{"formula": "monoclinic HfO2", "sg": "P21/c", "case": "Ba on Hf's site next to interstitial H, charge 0, spin 1/2, about C1 symmetry, nucleus: O with 3 Hf at 2.05 to 2.12 Å, 2.65 Å from the atom with the most spin", "xc": "DD-PBE0 on HSE06 geometries", "remark": "this charge is never the stable one", "¹⁷O hyperfine coupling (Axx + Ayy + Azz)/3 [MHz]": -6.45, "anisotropic ¹⁷O hyperfine coupling constant b (A∥ = a + 2b) [MHz]": -4.42, "CQ(¹⁷O) [MHz]": -0.69, "integrated spin magnetization in the atom's Voronoi volume [electrons]": 0.025}
{"formula": "sapphire (alumina)", "case": "tantalum substitutional on aluminum (TaAl), charge 0, spin 1, about C3 symmetry, nucleus: O with 3 Al at 1.81 to 1.97 Å and 1 Ta at 2.05 Å, 2.05 Å from the atom with the most spin, mean of 3 alike", "xc": "r2SCAN on HSE06 geometries", "remark": "in a test radical the isotropic part was over 25% off the all-electron value", "¹⁷O hyperfine coupling (Axx + Ayy + Azz)/3 [MHz]": -2.69, "anisotropic ¹⁷O hyperfine coupling constant b (A∥ = a + 2b) [MHz]": 2.23}
{"formula": "monoclinic ZrO2", "sg": "P21/c", "case": "Cl on O's site next to Sc on Zr's site, charge +1, spin 1/2, on the O site with 3 Zr at a mean 2.09 Å, about C1 symmetry, nucleus: O with 2 Zr at 2.18 to 2.26 Å, 1 Sc at 2.30 Å and 1 Cl at 2.40 Å, with the most spin", "xc": "PBEsol on HSE06 geometries", "remark": "this charge is never the stable one", "¹⁷O hyperfine coupling (Axx + Ayy + Azz)/3 [MHz]": -26.7, "anisotropic ¹⁷O hyperfine coupling constant b (A∥ = a + 2b) [MHz]": -91.7, "CQ(¹⁷O) [MHz]": -9.68, "integrated spin magnetization in the atom's Voronoi volume [electrons]": 0.608}